DFT results

When Ge substituting for Sb in Bi4Sb2Te9 (P-1) (1 in 4) is calculated with PET-MAD-S 1.6 (machine-learned potential) (remark: doubtful: it includes the strain energy of another functional's geometry), the ΔE_sub is 0.41 eV.
We ran PBEsol on phosphorus incorporated on the oxygen sublattice (P_O) (1-fold site) in Pb2CuTeO6 (I4/m, #87) (site fraction 1/30) and found that its ΔE_sub is 4.02 eV.